{"formula": "Ca4PdPt3", "sg": "P4/mmm", "xc": "r²SCAN", "average Bader charge of Ca [e]": 1.36, "average Bader charge of Pd [e]": -1.05, "average Bader charge of Pt [e]": -1.46}
{"formula": "AcBeZrN3", "sg": "P2_1/m", "xc": "r²SCAN", "average Bader charge of Be [e]": 1.70, "average Bader charge of Ac [e]": 2.03, "average Bader charge of Zr [e]": 2.34, "average Bader charge of N [e]": -2.03}